Calculated properties

1. triclinic InB₄PSb₃As (P1): HSE06 (remark: doubtful: it includes the strain energy of another functional's geometry) mixing energy relative to InB₄PSb₄ and InB₄PAs₄ in the I4̄ structure 18.38 meV/atom